We ran HSE12s on Fe4Pt2Pd3(100) in C2/m, No. 12 (8.0 Å thin film) and found that its calculated band gap is 0.00 eV.
When the (100) surface of HfNbAu in P4/nmm (5.1 Å film) is calculated with MS0, the work function is 3.72 eV.